First-principles data

HSE06 gives the calcium zinc tungsten oxide CaZnW<sub>2</sub>O<sub>8</sub> in I-4, tetragonal (remark: doubtful: the cell and its end members may not have kept one structure) an enthalpy of mixing ΔH<sub>mix</sub> from the I41/a end members CaWO<sub>4</sub> and ZnWO<sub>4</sub> of 33.33 meV atom⁻¹.